Computed values

cubic H2Mo in Fm-3m, no. 225 by r2SCAN+rVV10 -> atomic volume 7.0 Å³ per atom
rhombohedral PtSi53 in R3m, no. 160 by DFT (r2SCAN) -> atomic volume 20.1 Å³ per atom